First-principles data

## TiN in Fm-3m, C bound to the N vacancy, C adjacent to 6 Ti
r²SCAN results
C vibrational energy ħω (lowest of three modes, frozen host lattice): 81 meV
intermediate ħω of the three localized C modes in a rigid host lattice: 81 meV
ħω_max of the three C modes (fixed host): 81 meV